DFT results

We ran r2SCAN meta-GGA on Ti4WRu3 in P4/mmm and found that its unit-cell parameter a is 3.076 Å, its c is 12.50 Å, its ρ is 9.525 g cm⁻³, its avg. NN distance r$_{NN}$ is 2.667 Å and its average distance between Ti and its 8 nearest neighbours is 2.678 Å.

When Mo$_{3}$Mg in Pm$\bar{3}$n is calculated with r2SCAN meta-GGA, the unit-cell parameter a is 5.015 Å, the ρ is 8.217 g cm⁻³, the avg. NN distance r$_{NN}$ is 2.582 Å and the average distance between Mg and its 12 nearest neighbours is 2.804 Å.

When a two-dimensional crystal of GaAlSeS is calculated with HSE06+D3, the unit-cell parameter a is 3.665 Å, the avg. NN distance r$_{NN}$ is 2.386 Å and the separation of the outermost nuclei along the surface normal is 4.686 Å.

When anti-CdI2-type Ti$_{2}$O is calculated with r2SCAN meta-GGA, the unit-cell parameter a is 2.957 Å, the c is 4.820 Å, the ρ is 5.082 g cm⁻³, the avg. NN distance r$_{NN}$ is 2.145 Å and the average distance between Ti and its 3 nearest neighbours is 2.145 Å. Experiment gives it a = 2.959, c = 4.845 Å (hexagonal) and a density of 5 g/cm³ (hexagonal, X-ray density).